Calculated properties

formula, space group, case, method, remark, result
Ru, Fm-3m, "under a constant hydrostatic pressure of 8 GPa, in tension along [100], other stresses relaxed, stress and strain counted from the hydrostatic state", r2SCAN meta-GGA, past the first instability in r2SCAN, lateral strain ε_lat parallel to [010] at 10% axial extension -2.7 %; lateral strain ε_lat parallel to [010] at 12.5% axial extension -3.2 %; lateral strain ε_lat parallel to [010] at 15% axial extension -3.6 %; lateral strain ε_lat parallel to [010] at 17.5% axial extension -4.1 %; lateral strain ε_lat parallel to [010] at 20% axial extension -4.6 %; lateral strain ε_lat parallel to [010] at 22.5% axial extension -5.1 %
wurtzite gallium(III) nitride, -, "Al–Zn complex (Al_Ga–Zn_Ga), q = 0, S = 1/2, approximately C1 symmetry", r2SCAN on HSE06 geometries, -, summed spin population Σρ(Al) 0.00 electrons; summed spin population Σρ(Ga) -0.03 electrons; summed spin population Σρ(N) 1.00 electrons; summed spin population Σρ(Zn) 0.03 electrons